First-principles data

When In2GaAsSb2 (space group P3m1) is calculated with GGA-PBEsol (remark: without LO-TO splitting), the top zone-centre optical mode is 207 cm-1.
We ran r²SCAN on the AsBGa2Sb2 (1 0 0) surface (space group Imm2, #44) (d_slab = 5.9 Å) and found that its WF is 4.73 eV.